Calculated properties

| Formula | Symmetry | Functional | Result |
|---|---|---|---|
| NiMn2O4 | Fdd2 | r2SCAN+U shifted to the HSE06 gap | index of refraction for a-polarized light (589 nm) 2.36; refractive index for 589 nm light polarised parallel to the b-axis 2.08; n (E ∥ c, λ = 589 nm) 2.35 |
| Tl3Ba2USe6 | C2/m, No. 12 | r2SCAN+rVV10 shifted to the HSE06 gap | refractive index at 589 nm for light polarized at 5° to a 3.02; refractive index for 589 nm light polarised parallel to the b-axis 3.05; refractive index (589 nm, nearly ⊥ ab plane) 3.33 |
| BeSe | P-3m1 | r2SCAN+rVV10 shifted to the HSE06 gap | index of refraction at 589 nm for light polarized perpendicular to the c-axis 2.38; n (E ∥ c, λ = 589 nm) 2.35 |
| RaPuO4(OH)·H2O | P-1, No. 2 | r2SCAN shifted to the HSE06 gap | refractive index at 589 nm in a direction 58° from the b axis 1.79; refractive index at 589 nm in a direction 36° from the b axis 1.99; refractive index at 589 nm for light polarized at 17° to a 2.05 |
| TlBaVF6 | P3m1, No. 156 | r2SCAN+U shifted to the HSE06 gap | index of refraction at 589 nm for light polarized perpendicular to the c-axis 1.70; n (E ∥ c, λ = 589 nm) 1.67 |
| LiTaSeS | P6_3mc, No. 186 | r2SCAN shifted to the HSE06 gap | index of refraction at 589 nm for light polarized perpendicular to the c-axis 4.96; n (E ∥ c, λ = 589 nm) 3.18 |
| Ba6Ge2O | P2_1/c, No. 14 | r2SCAN shifted to the HSE06 gap | index of refraction for a-polarized light (589 nm) 2.76; refractive index for 589 nm light polarised parallel to the b-axis 3.01; refractive index at 589 nm normal to the ab plane 2.95 |
| CaTi4(AsO4)6 | R-3, No. 148 | r2SCAN shifted to the HSE06 gap | index of refraction at 589 nm for light polarized perpendicular to the c-axis 1.91; n (E ∥ c, λ = 589 nm) 1.90 |
| C12H10Br4 | P-1 | r2SCAN+rVV10 shifted to the HSE06 gap | refractive index at 589 nm for light polarized at 23° to a 1.76; index of refraction at 589 nm for light polarized 45° from the c-axis 1.86; index of refraction at 589 nm for light polarized 46° from the c-axis 2.00 |
| Rb2UO2S2 | C2/m, No. 12 | r2SCAN shifted to the HSE06 gap with spin–orbit coupling | refractive index at 589 nm for light polarized at 18° to a 1.94; index of refraction at 589 nm for light polarized 12° from the c-axis 2.16; refractive index for 589 nm light polarised parallel to the b-axis 2.50 |
| K3P11 | Pbcn | r2SCAN+rVV10 shifted to the HSE06 gap | index of refraction for a-polarized light (589 nm) 2.48; refractive index for 589 nm light polarised parallel to the b-axis 2.65; n (E ∥ c, λ = 589 nm) 2.68 |
| LiFeBO3 | P1, No. 1 | r2SCAN+U shifted to the HSE06 gap | principal refractive index at 589 nm (axis close to the bc-plane normal) 1.75; refractive index at 589 nm in a direction 7° from the b axis 1.79; refractive index (589 nm, nearly ⊥ ab plane) 1.79 |
| C6H8N2O | P2_1/c, No. 14 | r2SCAN+rVV10 shifted to the HSE06 gap | refractive index for 589 nm light polarised parallel to the b-axis 1.69; index of refraction at 589 nm for light polarized 34° from the c-axis 1.71; refractive index at 589 nm for light polarized at 30° to a 1.94 |
| KLiCeSe3 | P21/m | r2SCAN+rVV10 shifted to the HSE06 gap | refractive index at 589 nm for light polarized at 29° to a 2.46; index of refraction at 589 nm for light polarized 44° from the c-axis 3.19; refractive index for 589 nm light polarised parallel to the b-axis 3.26 |
| (C2H6OS)(CH2Cl2) | P-1 | r2SCAN+rVV10 shifted to the HSE06 gap | refractive index at 589 nm in a direction 42° from the b axis 1.58; index of refraction at 589 nm for light polarized 34° from the c-axis 1.67; refractive index at 589 nm for light polarized at 14° to a 1.71 |
| Fe(H2PO4)2·2H2O | P2_1/c, No. 14 | r2SCAN+U+rVV10 shifted to the HSE06 gap | refractive index along a* (λ = 589 nm) 1.56; refractive index for 589 nm light polarised parallel to the b-axis 1.60; n (E ∥ c, λ = 589 nm) 1.62 |
| CsAg2Sc3Se6 | C2/m | r2SCAN+rVV10 shifted to the HSE06 gap | refractive index at 589 nm for light polarized at 43° to a 3.06; refractive index for 589 nm light polarised parallel to the b-axis 3.10; index of refraction at 589 nm for light polarized 22° from the c-axis 3.15 |
| RbNi(SeO4)2 | R-3, No. 148 | r2SCAN+U shifted to the HSE06 gap | index of refraction at 589 nm for light polarized perpendicular to the c-axis 2.10; n (E ∥ c, λ = 589 nm) 2.09 |
| CsK2CdBr5 | I4/mcm | r2SCAN+rVV10 shifted to the HSE06 gap | index of refraction at 589 nm for light polarized perpendicular to the c-axis 1.77; n (E ∥ c, λ = 589 nm) 1.80 |
| BaGaUO5 | C2/c, No. 15 | r2SCAN+U shifted to the HSE06 gap | refractive index at 589 nm for light polarized at 27° to a 1.91; refractive index for 589 nm light polarised parallel to the b-axis 1.95; index of refraction at 589 nm for light polarized 51° from the c-axis 1.95 |
| NaAc3Co2O9 | P321, No. 150 | r2SCAN+U shifted to the HSE06 gap | index of refraction at 589 nm for light polarized perpendicular to the c-axis 2.72; n (E ∥ c, λ = 589 nm) 2.69 |
| C13H20N2O | P-1, No. 2 | r2SCAN+rVV10 shifted to the HSE06 gap | refractive index at 589 nm for light polarized at 32° to a 1.61; index of refraction at 589 nm for light polarized 29° from the c-axis 1.74; refractive index at 589 nm in a direction 28° from the b axis 1.76 |
| NaNd4N2I7 | Pna2_1, No. 33 | r2SCAN+rVV10 shifted to the HSE06 gap | index of refraction for a-polarized light (589 nm) 2.25; refractive index for 589 nm light polarised parallel to the b-axis 2.32; n (E ∥ c, λ = 589 nm) 2.34 |
| La3MgAlTe7 | P6_3, No. 173 | r2SCAN+rVV10 shifted to the HSE06 gap | index of refraction at 589 nm for light polarized perpendicular to the c-axis 3.44; n (E ∥ c, λ = 589 nm) 3.45 |